Compound, Symmetry, Theory, Result
WTaRbO₆, Imma, r2SCAN with spin–orbit coupling, spin-splitting energy ΔE (VB) 0.00 meV; valence-band spin-splitting constant 0.00 eV Å; conduction-band spin splitting 0.00 meV; conduction-band spin-splitting coefficient α 0.00 eV Å
ZrRhLiO₄, Imma, r2SCAN with spin–orbit coupling, spin-splitting energy ΔE (VB) 0.00 meV; valence-band spin-splitting constant 0.00 eV Å; conduction-band spin splitting 0.00 meV; conduction-band spin-splitting coefficient α 0.00 eV Å
C12H20N10O6Zn, P-1, r2SCAN with spin–orbit coupling, spin-splitting energy ΔE (VB) 0.00 meV; valence-band spin-splitting constant 0.00 eV Å; conduction-band spin splitting 0.00 meV; conduction-band spin-splitting coefficient α 0.00 eV Å
corundum-type Rh₂O₃, -, r2SCAN with spin–orbit coupling, spin-splitting energy ΔE (VB) 0.00 meV; valence-band spin-splitting constant 0.00 eV Å; conduction-band spin splitting 0.00 meV; conduction-band spin-splitting coefficient α 0.00 eV Å
Re₂AgTlO₈, C2/m, r2SCAN with spin–orbit coupling, spin-splitting energy ΔE (VB) 0.00 meV; valence-band spin-splitting constant 0.00 eV Å; conduction-band spin splitting 0.00 meV; conduction-band spin-splitting coefficient α 0.00 eV Å
AlP₃O₉, Cc, r2SCAN with spin–orbit coupling, spin-splitting energy ΔE (VB) 0.00 meV; conduction-band spin splitting 0.00 meV
TiSc₂Cs₂S₆, C2/m, r2SCAN with spin–orbit coupling, spin-splitting energy ΔE (VB) 0.00 meV; valence-band spin-splitting constant 0.00 eV Å; conduction-band spin splitting 0.00 meV; conduction-band spin-splitting coefficient α 0.00 eV Å
CdH₂S₂O₈, P2₁/c, r2SCAN with spin–orbit coupling, spin-splitting energy ΔE (VB) 0.00 meV; valence-band spin-splitting constant 0.00 eV Å; conduction-band spin splitting 0.00 meV; conduction-band spin-splitting coefficient α 0.00 eV Å